First-principles data

Calculations on a-Se<sub>73</sub>As<sub>27</sub> with r2SCAN+rVV10 (remark: a learned potential made the glass) yield a high-frequency dielectric constant ε<sub>∞</sub> of 7.89 and a static dielectric constant of 12.6.
With r2SCAN+rVV10, we obtain for a-Si<sub>0.59</sub>Mg<sub>0.28</sub>Zr<sub>0.08</sub>Y<sub>0.05</sub>O<sub>1.34</sub>N<sub>0.24</sub> (remark: a learned potential made the glass) a high-frequency dielectric constant ε<sub>∞</sub> of 2.94 and a static dielectric constant of 8.65.
With r2SCAN+rVV10, we obtain for amorphous Si70Zr21B9 oxynitride with 16% N (remark: a learned potential made the glass) a high-frequency dielectric constant ε<sub>∞</sub> of 2.94 and a static dielectric constant of 6.98.
With r2SCAN+rVV10, we obtain for amorphous Bi54La26Hf20 oxide (remark: a learned potential made the glass) a high-frequency dielectric constant ε<sub>∞</sub> of 4.72 and a static dielectric constant of 24.1.
Calculations on a-La<sub>2</sub>O<sub>3</sub>-Al<sub>2</sub>O<sub>3</sub>-GeO<sub>2</sub> (molar ratio 32.8:31.1:36.1) with r2SCAN+rVV10 (remark: a learned potential made the glass) yield a high-frequency dielectric constant ε<sub>∞</sub> of 3.38 and a static dielectric constant of 13.5.
With r2SCAN+rVV10, we obtain for amorphous In93Si7 oxide (remark: a learned potential made the glass) a high-frequency dielectric constant ε<sub>∞</sub> of 4.33 and a static dielectric constant of 14.5.
Calculations on amorphous Al2SiO5 with r2SCAN+rVV10 (remark: a learned potential made the glass) yield a high-frequency dielectric constant ε<sub>∞</sub> of 2.66 and a static dielectric constant of 7.54.
Calculations on a-Te<sub>54</sub>Ge<sub>27</sub>As<sub>19</sub> with r2SCAN+rVV10 (remark: a learned potential made the glass) yield a high-frequency dielectric constant ε<sub>∞</sub> of 16.6 and a static dielectric constant of 26.0.
With r2SCAN+rVV10, we obtain for a-ZrO<sub>2</sub>-Al<sub>2</sub>O<sub>3</sub>-Ta<sub>2</sub>O<sub>5</sub> (molar ratio 54:24.8:21.2) (remark: a learned potential made the glass) a high-frequency dielectric constant ε<sub>∞</sub> of 4.06 and a static dielectric constant of 17.5.
Calculations on a-ZnO-In<sub>2</sub>O<sub>3</sub>-SnO<sub>2</sub>-Ga<sub>2</sub>O<sub>3</sub> (molar ratio 48.5:17:30.3:4.2) with r2SCAN+rVV10 (remark: a learned potential made the glass) yield a high-frequency dielectric constant ε<sub>∞</sub> of 4.32 and a static dielectric constant of 14.1.
Calculations on a-SiO<sub>2</sub>-P<sub>2</sub>O<sub>5</sub> (molar ratio 85.1:14.9) with r2SCAN+rVV10 (remark: a learned potential made the glass; the cells have voids) yield a high-frequency dielectric constant ε<sub>∞</sub> of 2.16 and a static dielectric constant of 4.15.
With r2SCAN+rVV10, we obtain for a-SnO<sub>2</sub>-Al<sub>2</sub>O<sub>3</sub>-In<sub>2</sub>O<sub>3</sub> (molar ratio 71.8:25:3.2) (remark: a learned potential made the glass) a high-frequency dielectric constant ε<sub>∞</sub> of 3.80 and a static dielectric constant of 13.1.
Calculations on a-SiO<sub>1.43</sub>N<sub>0.38</sub> with r2SCAN+rVV10 (remark: a learned potential made the glass) yield a high-frequency dielectric constant ε<sub>∞</sub> of 2.43 and a static dielectric constant of 4.52.
Calculations on amorphous Si78B13Ca9 oxynitride with 10% N with r2SCAN+rVV10 (remark: a learned potential made the glass) yield a high-frequency dielectric constant ε<sub>∞</sub> of 2.42 and a static dielectric constant of 5.02.
With r2SCAN+rVV10, we obtain for a-Si<sub>0.71</sub>La<sub>0.21</sub>B<sub>0.08</sub>O<sub>0.46</sub>N<sub>0.93</sub> (remark: a learned potential made the glass) a high-frequency dielectric constant ε<sub>∞</sub> of 3.95 and a static dielectric constant of 11.5.
With r2SCAN+rVV10, we obtain for amorphous SiO<sub>2</sub>-doped HfO<sub>2</sub> (22 mol% SiO<sub>2</sub>) (remark: a learned potential made the glass) a high-frequency dielectric constant ε<sub>∞</sub> of 3.83 and a static dielectric constant of 15.6.
With r2SCAN+rVV10, we obtain for a-Al<sub>2</sub>O<sub>3</sub>-ZrO<sub>2</sub>-Ta<sub>2</sub>O<sub>5</sub> (molar ratio 40.3:56.1:3.6) (remark: a learned potential made the glass) a high-frequency dielectric constant ε<sub>∞</sub> of 3.75 and a static dielectric constant of 15.1.
With r2SCAN+rVV10, we obtain for a-Ta<sub>2</sub>O<sub>5</sub>-HfO<sub>2</sub> (molar ratio 35.1:64.9) (remark: a learned potential made the glass) a high-frequency dielectric constant ε<sub>∞</sub> of 4.34 and a static dielectric constant of 20.4.
Calculations on a-TiO<sub>2</sub>-Ta<sub>2</sub>O<sub>5</sub>-Nb<sub>2</sub>O<sub>5</sub>-TeO<sub>2</sub> (molar ratio 57.1:14.9:4.2:23.8) with r2SCAN+rVV10 (remark: a learned potential made the glass) yield a high-frequency dielectric constant ε<sub>∞</sub> of 4.93 and a static dielectric constant of 25.5.
With r2SCAN+rVV10, we obtain for a-HfO<sub>2</sub>-Al<sub>2</sub>O<sub>3</sub> (molar ratio 79.5:20.5) (remark: a learned potential made the glass) a high-frequency dielectric constant ε<sub>∞</sub> of 3.91 and a static dielectric constant of 16.5.
Calculations on a-Te<sub>59</sub>As<sub>30</sub>Ge<sub>11</sub> with r2SCAN+rVV10 (remark: a learned potential made the glass) yield a high-frequency dielectric constant ε<sub>∞</sub> of 14.6 and a static dielectric constant of 20.3.
With r2SCAN+rVV10, we obtain for a-Se<sub>66</sub>Ge<sub>20</sub>Sb<sub>14</sub> (remark: a learned potential made the glass) a high-frequency dielectric constant ε<sub>∞</sub> of 6.93 and a static dielectric constant of 11.9.
With r2SCAN+rVV10, we obtain for amorphous Zn67Al33 oxide (remark: a learned potential made the glass) a high-frequency dielectric constant ε<sub>∞</sub> of 3.42 and a static dielectric constant of 11.3.
Calculations on a-Si<sub>0.31</sub>C<sub>0.51</sub>H<sub>0.18</sub> (density 2.512 g/cm³) with r2SCAN+rVV10 (remark: a learned potential made the glass) yield a high-frequency dielectric constant ε<sub>∞</sub> of 6.99 and a static dielectric constant of 9.71.